- SrCa$_{5}$Se$_{6}$ (C2/m, no. 12), $\mathrm{As_{Se}}$ center (site 1 of 2), 1 in 18: HSE06 substitution energy 3.15 eV
- ordered In$_{0.25}$Al$_{0.75}$N (P2$_{1}$, no. 4), $\mathrm{Al_{In}}^{0}$ center, 32-atom cell, from the pure elements: r2SCAN defect formation energy -2.95 eV